DFT results

Crystal; Symmetry; Case; Method; Computed minimum direct band gap [eV]
indium aluminum arsenide (In₂AlAs₃); I-4m2, no. 119; on the lattice of In2AlP3; HSE06@PBE; 1.703
Ge4SSeTe2; Pm; +3.38% shear strain between [100] and [010]; rev-vdW-DF2; 0.480